formula  symmetry  case  theory  remark  result
ilmenite NiTiO₃  R3̄  Rh_Ni, 1/8 substitution  r²SCAN+rVV10  not the ground state  net spin moment of the cell 15 μB; largest spin moment on one atom 1.654 μB
strontium manganese chromium oxide SrMnCr₂O₈  P3̄  W_Cr, 1/6 substitution  rVV10+U  not the ground state  net spin moment of the cell 15 μB; largest spin moment on one atom 4.475 μB
CuAu-ordered CuInS2  P-4m2  Pt substituting for In, 1 in 8  mTASK  doubtful: the moment doesn't fit the electron count, so bands are partly filled on this k-mesh  net spin moment of the cell 1.899 μB; largest spin moment on one atom 0.736 μB
NbMoS₃Se  Cm  Bi_Se (next to 3 Mo), 1/6 substitution  OFR2  doubtful  net spin moment of the cell 0.154 μB
sodium actinium iron hydride NaAcFeH₆  P3m1  neutral V_H (site 1 of 2), 27-atom supercell  r²SCAN  -  net spin moment of the cell 1 μB; largest spin moment on one atom 0.465 μB
V2Ti2O7  C2/m  Fe substituting for Ti, 1 in 6  r²SCAN+rVV10  -  net spin moment of the cell 16 μB; largest spin moment on one atom 3.767 μB
Ga2AlB3As6  Cm  neutral B interstitial, 48-atom cell  r²SCAN  -  net spin moment of the cell 0.997 μB; largest spin moment on one atom 0.180 μB
calcium aluminum selenide Ca₂Al₂Se₅  P3̄m1  Ge_Al, 1/8 substitution  r²SCAN+D3(BJ)  doubtful: the moment doesn't fit the electron count, so bands are partly filled on this k-mesh  net spin moment of the cell 0.556 μB; largest spin moment on one atom 0.113 μB
lithium indium gallium sulfide Li₂InGaS₄  I4̄  Ge_In, 1/4 substitution  LMBJ  -  net spin moment of the cell 1 μB; largest spin moment on one atom 0.187 μB
sodium yttrium silver iodide Na₂YAgI₆  R3  neutral V_I (3-fold site), 30-atom supercell  r²SCAN  -  net spin moment of the cell 0.999 μB; largest spin moment on one atom 0.202 μB
calcium vanadium oxide Ca₂VO₃  Immm  neutral Vac_V, 36-atom supercell  PBEsol  -  net spin moment of the cell 1 μB; largest spin moment on one atom 2.115 μB
beta-TeO₃  -  Mn_Te, 12.5% Mn doping  PBEsol  -  net spin moment of the cell 1 μB; largest spin moment on one atom 1.123 μB
hafnium titanium tin sulfide HfTi₂SnS₈  P3m1  neutral V_S (site 6 of 8), 36-atom supercell  LDA  doubtful: the moment doesn't fit the electron count, so bands are partly filled on this k-mesh  net spin moment of the cell 1.772 μB; largest spin moment on one atom 0.492 μB
AmOCl  P4/nmm  neutral Li interstitial, 24-atom cell  LDA+U  -  net spin moment of the cell 49 μB; largest spin moment on one atom 5.410 μB
WMo3STe7  P1  Bi substituting for Te (site 7 of 7), 1 in 28  rVV10  doubtful: it relaxed to a cell whose proportions differ from the given one's by over 8%  net spin moment of the cell 0.781 μB; largest spin moment on one atom 0.230 μB
barium lanthanum tantalum oxide Ba₂LaTaO₆  R3̄  Mg_Ta, 1/4 substitution  r²SCAN+rVV10  -  net spin moment of the cell 3 μB; largest spin moment on one atom 0.428 μB